zinc-blende AsB, Fe_B defect, defect charge +1, carrier-phonon scattering not included by HSE06 (partly with r²SCAN force constants) + T-matrix and Boltzmann transport (remark: the same calculation in r2SCAN missed its lab check on dopants that give free carriers; from a small supercell, whose images affect the defect strongly) → κ_lat(300 K) at a defect concentration of 1×10¹⁷ cm⁻³ 1590 W/(m K), κ_L at 300 K with 1 × 10¹⁸ defects/cm³ 1320 W/(m K), lattice thermal conductivity κ_l (300 K, 1e19 defects/cm³) 596 W/(m K), κ_L at 300 K with 1 × 10²⁰ defects/cm³ 169 W/(m K), 300 K lattice thermal conductivity at a defect density of 1E21 cm-3 58.2 W/(m K)
GaInO₄Zn (P2/m, monoclinic), W_In–Fᵢ complex, no cation disorder, lowest-energy defect geometry at each charge by DD-r²SCAN (remark: not checked against measurements) → lowest principal elastic dipole moment at charge +2 and E_F = E_v (positive sign: defect expands the lattice) 4.3 eV, second-largest principal value of the elastic dipole tensor P_ij at q = +2 with the Fermi level at the valence band edge (positive sign for expansion) 9.8 eV, largest eigenvalue of the defect force-dipole tensor at charge +2, with the Fermi level at the valence band edge (positive when the defect expands the lattice) 17.7 eV
the gas-phase reaction MoCp2Cl2 → MoCp2Cl + Cl by optB88-vdW//PBE0-D3(BJ) (remark: not checked against measurements) → molar enthalpy of reaction at 298 K 297.0 kJ mol⁻¹
amorphous indium gallium zinc oxide with an atomic ratio of In:Ga:Zn = 5:1:3, O atom (bonded to 2 Ga and 2 Zn; 3.91 Å from the defect) at an O vacancy (charge +2; the missing O was bonded to 1 Ga and 2 Zn; nearest metals Zn at 2.4 Å, Zn at 2.5 Å, Ga at 2.7 Å, In at 2.9 Å and Ga at 3.4 Å) by r2SCAN (remark: such values missed their lab check; a learned potential made the glass) → ¹⁷O quadrupolar coupling constant C_Q 3.41 MHz, asymmetry parameter η of the electric field gradient tensor 0.75